Relaxed structures from a DFT study of interstitial In near the interface of amorphous HfO2 on amorphous InGaZn4O7

They can include metastable forms and reference structures, such as a clean host or a free molecule. Learned potentials proposed many of the starting structures, and made any amorphous part.

A periodic cell (Ga11Hf40In12O157Zn44, charge +3), relaxed in r2SCAN:
264
Lattice="11 0 0 0 11 0 0 0 26.5684" pbc="T T T"
O 4.391 8.578 0.227
O 10.973 7.076 0.524
O 2.987 6.452 0.673
O 9.751 9.455 0.83
In 1.442 2.482 0.864
O 6.754 8.935 0.981
Zn 7.332 7.082 1.065
Zn 0.204 10.731 1.055
O 6.196 5.506 1.274
Zn 5.918 1.776 1.459
O 1.333 4.449 1.497
Zn 2.864 8.301 1.518
O 5.185 10.966 1.546
O 1.86 9.892 1.596
In 8.016 10.46 1.56
O 10.859 1.513 2.037
Zn 4.45 5.959 1.98
Zn 3.335 0.026 2.149
Zn 10.185 7.887 2.141
O 7.805 1.39 2.259
O 2.618 1.81 2.483
O 5.396 3.216 2.604
O 8.907 4.06 2.637
Zn 5.529 9.115 2.57
Zn 6.933 4.328 2.661
O 8.442 7.202 2.735
Ga 9.296 2.295 2.769
O 4.265 7.733 2.931
Zn 1.484 5.134 3.243
O 3.464 5.358 3.621
O 0.128 6.493 3.608
O 7.071 9.943 3.618
Zn 0.981 1.755 3.724
In 3.72 3.166 3.739
O 10.222 9.146 3.917
O 4.035 10.526 4.003
In 9.074 5.646 4.053
Zn 8.188 8.571 4.346
Zn 5.815 0.215 4.409
O 9.894 1.792 4.53
O 1.701 3.454 4.456
O 7.127 4.806 4.611
Ga 3.635 6.972 4.633
O 2.208 8.31 4.64
Ga 0.405 7.941 4.72
Zn 10.046 10.867 4.789
O 5.037 2.002 5.034
O 1.262 0.245 5.117
Ga 2.756 10.013 5.142
Zn 6.351 3.321 5.445
O 8.259 7.131 5.609
O 10.066 4.9 5.797
O 5.055 7.353 5.764
Zn 1.068 4.622 5.925
Zn 6.512 6.084 6.024
Zn 9.527 3.03 6.066
O 2.423 6.023 6.24
O 8.936 10.328 6.304
O 0.123 7.851 6.535
O 6.027 10.859 6.475
Ga 1.133 1.302 6.652
Zn 5.396 8.986 6.711
Zn 4.648 1.329 6.78
O 7.766 2.388 6.831
O 5.268 4.459 6.805
O 0.398 2.939 6.937
O 3.371 9.536 6.867
Ga 7.713 0.49 6.976
In 9.458 6.485 7.215
O 2.817 1.173 7.418
Zn 2.047 7.667 7.375
Zn 10.381 9.439 7.453
Zn 3.674 5.248 7.571
O 0.072 0.259 7.748
O 7.585 5.495 7.944
In 6.433 3.685 8.402
O 6.359 8.414 8.404
Ga 2.746 10.503 8.433
O 5.111 2.034 8.558
Zn 0.453 3.761 8.727
O 10.566 5.453 8.679
O 1.531 9.106 8.703
O 3.361 6.943 8.837
O 9.53 8.131 8.754
O 7.694 0.304 8.896
O 2.4 4.193 8.923
Zn 3.17 2.405 9.209
Zn 5.781 0.516 9.523
Ga 0.239 0.736 9.514
In 6.661 6.513 9.501
Zn 4.556 8.351 9.456
In 8.013 9.276 9.522
O 4.215 10.256 9.636
O 2.029 0.709 9.848
O 10.451 2.369 9.808
O 5.251 4.956 9.784
Zn 8.577 1.756 9.905
Ga 10.084 6.078 10.298
In 2.573 5.795 10.41
O 10.264 10.451 10.409
O 7.232 3.129 10.463
In 0.683 8.949 10.543
O 8.316 6.446 10.888
O 5.826 7.84 10.879
O 0.601 6.949 10.982
O 3.658 2.329 11.144
Zn 4.933 3.813 11.242
O 5.935 0.58 11.463
O 10.147 4.628 11.528
In 3.592 0.168 11.576
Zn 8.2 4.629 11.633
O 8.025 9.335 11.572
Zn 10.366 2.748 11.846
O 8.754 1.452 11.941
O 1.929 4.661 12.03
O 1.825 9.918 12.035
O 3.547 6.754 12.15
Ga 6.975 2.048 12.177
Zn 9.386 10.639 12.181
Zn 2.236 2.756 12.402
Ga 5.146 7.556 12.521
Zn 8.22 7.716 12.717
Zn 6.441 10.12 12.651
Zn 0.374 5.75 12.87
Zn 2.639 8.419 12.891
O 4.567 9.3 13.014
O 0.571 1.95 13.076
O 7.573 3.717 13.143
O 4.827 4.002 13.129
Zn 3.175 5.172 13.504
O 3.388 0.766 13.576
O 9.555 6.759 13.712
O 6.237 6.849 13.831
O 10.181 10 13.793
O 6.304 1.602 13.878
O 1.436 7.361 13.871
Zn 1.101 10.993 13.854
O 7.429 9.199 14.06
Zn 6.16 4.912 14.228
Zn 10.768 8.207 14.301
O 2.62 3.204 14.41
O 0.004 4.7 14.454
Hf 4.463 2.256 14.586
In 7.891 2.642 14.928
Zn 3.92 10.233 14.96
Hf 0.705 2.888 15.073
O 2.012 9.625 15.204
O 3.118 5.873 15.274
Hf 8.785 9.996 15.444
O 0.817 0.953 15.614
Hf 9.573 5.617 15.605
O 7.564 4.946 15.691
Hf 6.538 7.957 15.653
O 8.804 0.903 15.754
O 4.928 3.91 15.842
Hf 2.195 7.578 15.887
O 4.497 8.527 15.947
O 4.635 0.811 16.008
O 9.673 3.326 16.005
O 8.543 7.665 16.073
O 0.277 6.996 16.161
O 10.422 9.445 16.432
O 6.922 9.868 16.489
O 6.924 2.356 16.779
O 1.587 3.515 16.819
Hf 3.296 4.64 16.886
O 5.803 6.704 17.09
Hf 1.176 10.554 17.1
Hf 6.04 0.519 17.441
Hf 8.966 2.128 17.619
Hf 6.542 4.737 17.558
O 2.399 8.879 17.615
O 9.605 5.784 17.671
O 3.028 6.471 17.696
Hf 10.185 7.798 17.767
Hf 4.349 8.054 18.012
O 2.24 0.916 18.077
O 10.557 0.873 18.1
O 4.768 4.292 18.37
O 4.913 10.059 18.474
O 7.856 0.619 18.642
Hf 1.067 2.414 18.589
O 8.607 8.686 18.728
O 10.224 3.316 18.766
O 7.743 3.461 18.763
O 0.1 9.488 18.771
O 7.362 5.941 19.065
O 5.338 1.63 19.158
O 2.317 3.993 19.223
O 0.509 7.034 19.315
Hf 9.087 4.92 19.545
Hf 9.462 10.547 19.599
O 5.486 7.692 19.725
Hf 4.195 3.294 20.086
Hf 7.579 7.742 20.212
Hf 4.434 10.941 20.247
Hf 1.707 5.664 20.314
Hf 1.166 8.796 20.359
O 2.486 10.32 20.377
Hf 7.224 2.008 20.539
O 0.909 2.032 20.557
O 2.775 7.501 20.613
O 9.145 1.296 20.7
O 10.863 4.786 20.818
O 8.965 6.524 20.966
O 6.289 0.277 21.144
O 3.508 1.602 21.077
O 5.881 3.494 21.062
O 8.599 9.458 21.094
O 0.002 10.405 21.121
O 8.47 3.773 21.201
O 3.604 5.027 21.189
Hf 10.297 2.775 21.572
Hf 4.682 7.397 21.606
O 4.593 9.509 21.779
Hf 1.742 0.642 21.85
O 0.07 7.983 22.032
O 6.688 8.142 22.12
O 1.433 5.906 22.374
O 5.855 5.916 22.534
Hf 10.143 5.973 22.601
O 7.36 2.13 22.71
Hf 9.845 9.736 22.778
Hf 6.295 10.127 22.824
O 10.982 1.267 22.871
Hf 6.736 4.074 22.907
O 1.865 3.307 22.991
O 1.841 9.704 22.959
Hf 3.113 4.722 23.189
O 10.368 3.941 23.262
O 3.617 7.217 23.332
O 8.292 5.458 23.504
Hf 1.604 7.708 23.465
O 8.198 10.686 23.507
O 8.977 8.031 23.617
O 4.736 3.507 23.659
O 2.432 1.003 23.785
Hf 7.09 7.095 24.011
O 5.635 0.486 24.226
Hf 0.633 2.475 24.476
O 0.034 6.674 24.502
O 5.905 8.799 24.533
Hf 7.774 1.405 24.638
O 10.841 9.592 24.627
Hf 4.096 1.928 24.88
O 7.31 3.521 24.932
O 2.536 5.668 24.9
O 9.589 1.969 24.978
Zn 9.22 4.024 24.979
Hf 1.9 10.425 24.985
O 5.637 6.065 25.187
O 2.229 8.414 25.273
Hf 3.977 7.162 25.487
O 2.456 2.897 25.639
Hf 9.899 8.06 25.621
O 3.657 0.042 25.83
O 0.028 4.019 25.811
O 8.16 7.125 25.853
O 0.849 0.84 26.042
Hf 5.518 10.141 26.146
Zn 5.996 4.375 26.193
O 7.292 0.269 26.264
O 5.247 2.557 26.355
Hf 1.154 5.605 26.425

A periodic cell (Ga11Hf40In12O157Zn44, charge +1), relaxed in r2SCAN:
264
Lattice="11 0 0 0 11 0 0 0 26.5684" pbc="T T T"
O 4.345 8.636 0.252
O 10.971 7.134 0.534
O 2.957 6.501 0.686
O 9.716 9.496 0.827
In 1.411 2.517 0.863
O 6.724 8.96 0.961
Zn 0.163 10.773 1.033
Zn 7.319 7.109 1.05
O 6.164 5.536 1.269
Zn 5.909 1.806 1.472
O 1.31 4.484 1.489
Zn 2.812 8.332 1.532
O 5.16 -0.001 1.57
O 1.813 9.924 1.581
In 7.982 10.48 1.567
O 10.841 1.541 2.019
Zn 4.419 5.984 1.966
Zn 3.296 0.044 2.139
Zn 10.174 7.926 2.144
O 7.787 1.408 2.284
O 2.591 1.834 2.479
Zn 5.499 9.112 2.54
O 8.908 4.083 2.607
Zn 6.942 4.376 2.619
O 5.431 3.219 2.68
O 8.43 7.213 2.704
Ga 9.285 2.316 2.758
O 4.232 7.744 2.916
Zn 1.455 5.138 3.247
O 3.439 5.358 3.596
O 0.104 6.482 3.63
O 7.043 9.938 3.591
Zn 0.958 1.773 3.735
In 3.689 3.177 3.734
O 10.237 9.136 3.881
In 9.068 5.66 4.042
O 3.973 10.504 3.983
Zn 8.194 8.605 4.332
Zn 5.757 0.195 4.364
O 1.675 3.471 4.45
O 9.918 1.801 4.493
O 7.119 4.814 4.58
Ga 3.595 6.972 4.603
O 2.176 8.301 4.598
Ga 0.379 7.926 4.748
Zn 10.096 10.87 4.742
O 4.965 1.955 5.003
O 1.222 0.233 5.125
Ga 2.716 9.995 5.148
Zn 6.319 3.267 5.255
O 8.303 7.147 5.549
O 5.033 7.307 5.704
O 10.017 4.874 5.801
Zn 0.997 4.595 5.931
Zn 6.518 6.095 5.977
Zn 9.493 2.996 6.055
O 2.351 6.011 6.208
O 8.962 10.31 6.212
O 5.989 10.803 6.401
O 7.71 2.278 6.625
O 0.12 7.873 6.562
Ga 1.105 1.254 6.701
O 5.187 4.357 6.705
Zn 5.369 8.94 6.65
Zn 4.623 1.29 6.758
O 3.35 9.475 6.846
Ga 7.681 0.393 6.9
O 0.357 2.895 6.939
In 9.428 6.492 7.217
O 2.806 1.095 7.389
Zn 3.609 5.159 7.446
Zn 2.025 7.617 7.425
Zn 10.286 9.444 7.483
O 7.482 5.543 7.744
O 0.115 0.184 7.837
In 6.45 3.586 8.165
O 6.338 8.314 8.272
Ga 2.811 10.465 8.447
O 5.119 1.956 8.535
O 10.61 5.46 8.647
O 9.448 8.142 8.71
O 7.724 0.125 8.808
Zn 0.491 3.743 8.751
O 3.452 6.828 8.772
O 1.666 9.027 8.803
O 2.467 4.089 8.872
Zn 3.281 2.36 9.302
Zn 4.559 8.327 9.325
In 6.568 6.366 9.397
Zn 5.869 0.482 9.503
Ga 0.38 0.681 9.608
O 7.766 3.202 9.63
In 7.862 9.097 9.611
O 4.311 10.222 9.6
Zn 8.74 1.595 9.683
O 10.635 2.322 9.843
O 2.178 0.68 9.884
O 5.188 4.843 9.963
Ga 10.137 6.068 10.281
In 3.055 5.536 10.398
O 10.385 10.414 10.49
In 0.784 8.908 10.629
O 8.312 6.39 10.719
O 5.91 7.846 10.708
Zn 8.275 4.379 11.046
O 0.421 7.007 11.174
O 3.78 2.313 11.256
O 6.036 0.492 11.449
O 10.15 4.586 11.505
In 3.727 0.126 11.646
Zn 5.125 3.719 11.569
O 8.754 1.384 11.683
O 8.068 9.22 11.686
Zn 10.35 2.691 11.872
O 2.033 4.669 12.017
O 3.685 6.708 12.138
O 1.932 9.897 12.079
Zn 9.423 10.615 12.186
Ga 7.064 1.839 12.314
O 7.009 3.714 12.264
Zn 2.278 2.76 12.43
Ga 5.27 7.56 12.373
Zn 8.299 7.427 12.54
Zn 6.513 10.062 12.747
Zn 0.421 5.723 12.827
O 4.644 9.286 12.826
Zn 2.769 8.373 12.892
O 0.624 1.907 13.046
O 4.801 4.085 13.481
O 6.498 6.816 13.517
Zn 3.172 5.203 13.606
O 3.423 0.672 13.688
O 9.632 6.819 13.766
Zn 1.345 0.088 13.861
O 6.161 1.611 13.891
Zn 6.54 4.798 13.929
O 1.571 7.319 13.874
O 10.102 9.977 13.853
Zn 10.941 8.243 14.231
O 2.596 3.092 14.426
O 10.965 4.666 14.414
O 7.208 9.296 14.353
In 8.265 2.203 14.785
Hf 4.467 2.297 14.757
Zn 4.003 10.162 14.96
Hf 0.688 2.882 15.1
O 1.984 9.652 15.19
O 2.978 5.738 15.407
O 7.558 5.359 15.527
Hf 8.841 9.812 15.451
O 0.73 0.949 15.624
Hf 9.669 5.665 15.619
Hf 6.63 7.595 15.561
O 4.385 8.282 15.595
Hf 2.319 7.589 15.903
O 4.798 0.699 16.076
O 8.609 7.795 16.103
O 9.818 3.262 16.213
O 4.783 3.766 16.189
O 0.303 7.027 16.16
O 8.145 0.458 16.3
O 10.517 9.46 16.484
O 7.151 2.765 16.59
O 1.544 3.554 16.851
O 6.38 9.23 16.942
O 5.702 6.552 16.989
Hf 3.232 4.716 17.127
Hf 1.229 10.565 17.086
Hf 6.161 0.222 17.444
Hf 6.447 4.604 17.426
O 2.6 9.024 17.537
Hf 8.838 2.244 17.723
O 9.652 5.824 17.705
O 3.1 6.635 17.752
Hf 10.276 7.836 17.805
Hf 4.581 8.221 17.845
O 10.462 0.947 18.139
O 2.175 1.002 18.097
Hf 0.968 2.471 18.564
O 4.795 4.457 18.561
O 4.851 10.167 18.608
O 8.694 8.772 18.747
O 7.742 0.705 18.818
O 0.184 9.572 18.793
O 7.609 3.519 18.86
O 10.101 3.332 18.994
O 7.372 6.077 18.995
O 5.297 1.712 19.236
O 2.284 4.088 19.213
O 0.57 7.129 19.335
Hf 8.974 5.014 19.582
Hf 9.483 10.633 19.606
O 5.458 7.759 19.711
Hf 4.191 3.34 20.125
Hf 7.558 7.816 20.164
Hf 4.401 0.049 20.331
Hf 1.683 5.737 20.376
Hf 1.167 8.89 20.427
O 2.457 10.421 20.421
Hf 7.168 2.041 20.584
O 0.911 2.124 20.557
O 9.109 1.349 20.767
O 10.816 4.922 20.835
O 2.689 7.576 20.832
O 8.899 6.6 21.003
O 8.552 9.535 21.106
O 6.239 0.338 21.238
O 3.471 1.682 21.181
O 5.831 3.52 21.16
O 3.588 5.12 21.222
O 10.96 10.471 21.151
O 8.402 3.863 21.272
Hf 10.261 2.863 21.52
Hf 4.672 7.423 21.593
O 4.564 9.535 21.816
Hf 1.706 0.743 21.872
O 0.037 8.028 22.049
O 6.665 8.173 22.131
O 1.399 5.92 22.437
O 5.851 5.945 22.57
Hf 10.124 6.037 22.622
O 7.345 2.162 22.768
Hf 9.786 9.764 22.775
O 10.957 1.376 22.858
Hf 6.752 4.11 22.936
Hf 6.256 10.139 22.855
O 1.889 3.359 23.021
O 1.806 9.76 22.959
Hf 3.136 4.778 23.217
O 10.361 3.993 23.253
O 3.638 7.236 23.362
Hf 1.629 7.753 23.43
O 8.289 5.495 23.562
O 8.959 8.051 23.618
O 8.161 10.7 23.562
O 4.731 3.554 23.722
O 2.394 1.05 23.815
Hf 7.063 7.128 24.012
O 5.595 0.511 24.266
Hf 0.607 2.545 24.463
O 0.045 6.738 24.517
O 5.865 8.821 24.569
O 10.795 9.662 24.639
Hf 7.762 1.439 24.66
Hf 4.058 1.971 24.9
O 2.549 5.7 24.933
O 9.571 2.019 24.996
O 7.292 3.552 24.979
Zn 9.198 4.077 24.98
Hf 1.855 10.465 24.988
O 5.623 6.113 25.217
O 2.213 8.456 25.254
Hf 3.966 7.216 25.5
Hf 9.892 8.105 25.62
O 2.425 2.946 25.655
O 10.999 4.083 25.807
O 3.61 0.086 25.858
O 8.154 7.168 25.855
O 0.815 0.887 26.043
Zn 5.952 4.402 26.184
Hf 5.477 10.192 26.156
O 7.247 0.328 26.302
O 5.189 2.599 26.401
Hf 1.137 5.654 26.42

A periodic cell (Ga11Hf40In12O157Zn44, charge +1), relaxed in r2SCAN:
264
Lattice="11 0 0 0 11 0 0 0 26.5684" pbc="T T T"
O 4.406 8.619 0.164
O 2.993 6.463 0.638
O 10.99 7.152 0.562
In 1.448 2.556 0.891
O 9.708 9.518 0.876
O 6.761 8.981 0.969
Zn 7.343 7.124 1.134
Zn 0.115 10.831 1.061
O 1.888 10.004 1.223
O 6.161 5.582 1.328
Zn 2.856 8.372 1.439
Zn 5.89 1.813 1.514
O 1.269 4.521 1.472
O 5.172 10.994 1.58
In 7.982 10.508 1.651
O 10.822 1.592 2.034
Zn 4.406 6.008 2.004
Zn 3.294 0.061 2.129
Zn 10.142 7.916 2.188
O 7.769 1.449 2.337
O 2.588 1.848 2.495
O 5.338 3.289 2.597
Zn 5.521 9.109 2.561
O 8.86 4.139 2.671
Zn 6.887 4.385 2.711
Ga 9.263 2.38 2.798
O 8.401 7.27 2.785
O 4.18 7.806 2.881
Zn 1.421 5.196 3.228
O 3.403 5.422 3.614
O 0.061 6.515 3.649
O 7.001 9.963 3.611
Zn 0.939 1.838 3.746
In 3.678 3.225 3.765
O 10.23 9.191 3.882
O 3.898 10.572 3.993
In 8.988 5.728 4.125
Zn 5.698 0.226 4.375
O 1.656 3.539 4.421
O 9.912 1.876 4.523
O 2.129 8.362 4.542
Zn 8.185 8.753 4.541
O 7.043 4.874 4.631
Ga 3.541 7.038 4.625
Zn 10.101 10.94 4.728
Ga 0.348 7.963 4.764
O 4.957 2.039 5.025
O 1.189 0.285 5.105
Ga 2.669 10.028 5.182
Zn 6.322 3.331 5.443
O 8.218 7.203 5.664
O 4.994 7.363 5.703
Zn 0.969 4.691 5.896
O 9.979 4.959 5.855
Zn 9.48 3.069 6.114
Zn 6.468 6.127 6.1
O 8.828 10.327 6.065
O 2.307 6.103 6.224
O 5.925 10.822 6.372
O 0.024 7.938 6.562
Ga 1.07 1.332 6.668
O 7.689 2.378 6.673
Zn 5.302 8.96 6.738
Zn 4.569 1.28 6.755
O 5.234 4.455 6.822
Ga 7.628 0.471 6.879
O 0.389 2.999 6.892
O 3.223 9.459 6.885
In 9.389 6.57 7.312
O 2.745 1.08 7.382
Zn 3.618 5.287 7.442
Zn 10.148 9.547 7.397
Zn 1.892 7.646 7.556
O 10.938 0.321 7.724
O 7.529 5.511 7.901
O 6.291 8.315 8.334
In 6.391 3.629 8.383
O 5.072 1.94 8.523
Ga 2.587 10.423 8.469
O 7.672 0.22 8.685
Zn 0.618 3.931 8.664
O 10.682 5.634 8.684
O 2.574 4.137 8.836
O 3.414 6.906 8.8
O 9.37 8.369 8.781
O 1.338 9.087 8.828
Zn 3.19 2.319 9.223
Zn 4.588 8.329 9.426
Zn 5.716 0.43 9.517
Ga 0.145 0.918 9.468
In 6.66 6.402 9.571
O 4.118 10.208 9.602
O 1.952 0.714 9.815
O 10.729 2.636 9.755
In 7.69 9.281 9.796
O 5.253 4.881 10.032
O 7.136 3.081 10.247
Zn 8.133 1.321 10.324
In 3.263 5.517 10.403
Ga 10.217 5.969 10.406
In 10.915 8.976 10.402
O 10.042 10.922 10.523
O 8.352 6.082 10.827
O 6.034 7.957 10.837
O 6.853 10.864 11.004
O 3.775 2.108 11.143
O 0.469 7.119 11.156
Zn 5.459 3.156 11.414
Zn 8.382 4.153 11.486
O 8.907 8.817 11.532
In 3.268 10.973 11.529
O 10.376 4.625 11.64
Zn 10.685 2.709 11.699
O 8.836 2.184 11.907
O 1.529 9.798 11.946
O 2.202 4.678 11.989
O 3.68 6.907 12.051
Zn 2.093 8.004 12.207
Zn 2.325 2.748 12.286
Zn 9.363 10.578 12.351
Zn 8.293 7.282 12.512
Ga 5.152 7.921 12.498
O 4.656 9.696 12.622
Zn 0.591 5.588 12.862
Zn 6.4 10.698 12.896
O 5.977 1.69 12.978
O 0.713 1.826 13.038
O 4.937 4.054 13.21
Ga 7.783 2.204 13.462
O 8.105 4.153 13.519
O 6.479 6.976 13.453
O 3.283 0.706 13.588
Zn 3.296 5.126 13.633
O 8.394 0.489 13.76
Zn 6.399 5.068 13.848
O 1.483 7.162 13.828
Zn 1.059 10.829 13.762
O 9.449 6.614 13.931
O 10.28 9.756 13.95
O 2.662 3.176 14.248
Hf 4.429 2.183 14.363
Zn 10.769 7.959 14.376
O 6.941 9.441 14.371
O 0.146 4.59 14.486
Zn 4.032 10.141 14.631
O 4.412 8.176 14.874
Hf 0.783 2.728 15.008
O 2.087 9.699 15.094
Hf 9.328 5.049 15.191
Hf 8.689 10.116 15.276
O 3.099 5.714 15.502
Hf 6.442 7.797 15.481
Hf 2.508 7.657 15.582
O 0.658 0.847 15.661
O 7.172 5.453 15.738
In 6.758 2.834 15.807
O 9.674 2.93 15.756
O 4.995 0.717 15.884
O 4.693 3.451 16.08
O 8.375 8.136 16.11
O 0.565 7.774 16.27
O 7.826 0.574 16.462
O 10.116 9.854 16.696
O 1.721 3.29 16.771
Hf 1.169 10.288 16.918
O 5.93 9.207 16.98
Hf 3.308 4.534 17.117
O 9.63 5.804 17.093
O 5.427 6.758 17.073
O 2.829 8.8 17.355
Hf 6.016 0.136 17.542
Hf 9.097 2.037 17.477
Hf 9.989 7.889 17.489
O 7.548 3.384 17.738
Hf 6.605 5.252 17.74
O 2.138 0.647 18.008
Hf 4.49 8.137 18.231
O 10.49 0.881 18.346
O 2.986 6.234 18.295
O 10.397 3.414 18.358
Hf 1.145 2.245 18.537
O 4.974 4.407 18.514
O 0.27 9.296 18.761
O 7.792 0.717 18.897
O 8.664 8.765 18.905
O 4.873 10.055 18.922
O 7.819 6.107 18.991
O 2.471 3.791 19.149
O 5.329 1.629 19.236
O 0.201 6.649 19.164
Hf 9.689 5.126 19.251
Hf 9.483 10.568 19.632
O 5.686 7.533 19.847
Hf 1.923 5.717 20.004
Hf 4.332 3.301 20.112
O 8.706 3.62 20.4
Hf 7.757 7.758 20.406
Hf 1.203 8.905 20.449
Hf 4.478 0.063 20.554
O 0.852 2.006 20.55
Hf 7.321 2.006 20.591
O 2.819 7.604 20.566
O 2.519 10.406 20.579
O 0.061 4.662 20.769
O 9.143 1.142 20.939
O 9.1 6.454 21.049
O 6.013 3.556 21.126
O 0.022 10.444 21.113
O 3.498 1.739 21.231
O 3.592 5.013 21.183
O 8.548 9.535 21.289
O 6.288 0.481 21.446
Hf 10.244 2.774 21.523
Hf 4.746 7.448 21.686
O 4.739 9.523 21.896
Hf 1.725 0.76 21.957
O 0.068 8.073 22.069
O 6.755 8.097 22.225
O 1.457 5.994 22.327
Hf 10.306 5.915 22.546
O 5.817 5.953 22.589
O 7.704 2.486 22.715
Hf 9.944 9.946 22.876
Hf 6.546 10.095 22.894
O 10.926 1.197 22.966
O 1.75 3.241 22.953
Hf 6.562 4.145 23.069
Hf 2.953 4.697 23.127
O 1.787 9.777 23.068
O 10.305 3.942 23.188
O 3.629 7.346 23.37
O 8.307 5.502 23.521
Hf 1.602 7.764 23.498
O 8.305 10.916 23.588
O 4.646 3.534 23.667
O 8.894 8.315 23.807
O 2.406 1.033 23.901
Hf 7.176 7.123 24.13
O 5.739 0.575 24.252
Hf 0.57 2.479 24.535
O 10.998 6.754 24.489
O 6.038 8.884 24.585
Hf 7.771 1.53 24.72
O 2.498 5.712 24.834
O 10.853 9.71 24.758
Hf 4.078 1.95 24.927
Zn 9.177 4.166 24.933
O 7.237 3.596 25.033
O 9.573 2.106 25.108
Hf 1.905 10.442 25.149
O 5.654 6.09 25.217
O 2.187 8.404 25.333
Hf 3.976 7.168 25.479
O 2.434 2.974 25.644
O 0.013 4.145 25.724
Hf 9.89 8.153 25.675
O 3.719 0.096 25.849
O 8.214 7.075 25.944
O 0.824 0.943 26.079
Hf 5.573 10.2 26.157
O 7.319 0.372 26.345
Zn 5.953 4.42 26.317
O 5.19 2.609 26.414
Hf 1.133 5.686 26.401
